We ran DFT (PBEsol) on Mo self-diffusion along the Σ5 (210)[001] symmetric tilt grain boundary in bcc Mo (remark: the same calculation in r2SCAN missed its lab check; may depend on the cell's width) and found that its formation energy of the Mo self-interstitial is 2.08 eV.